{"compound": "amorphous-phase La2O3", "system": "reaction La-O + H2 → La-H + H-O of one molecule with one La-O bond, at a 2.31 Å La–O bond taken as representative, attacked La coordinated to 5 O, leaving O to 4 La at angles of 98°, 103° and 124° to the bond, FS", "method": "r²SCAN+rVV10", "remark": "a learned potential made the glass; other bonds change too; the attacked bond doesn't fully break", "Bader charge of the attacked La [e]": 2.04, "Bader charge of the leaving O [e]": -1.37, "Bader charge of the molecule's attacking H [e]": -0.64, "Bader charge of the transferred H [e]": 0.60}